Calculated properties

[DFT (r2SCAN)] Rh4RuY5 (space group #123): resistivity times mean free path along worst axis = 18.7 ×10⁻¹⁶ Ω m²
[DFT (r2SCAN)] Sc2NSe (space group R-3m): resistivity times mean free path along worst axis = 41.1 ×10⁻¹⁶ Ω m²
[DFT (r2SCAN)] IrZr2Si (space group #11): mean Bader basin volume (Zr) = 14.3 Å³, mean Bader basin volume (Ir) = 26.0 Å³, mean Bader basin volume (Si) = 20.4 Å³
[r2SCAN+U+rVV10] CrTl3Rb3Cl8 (space group #12): site moments (Cr) = 3.50 μB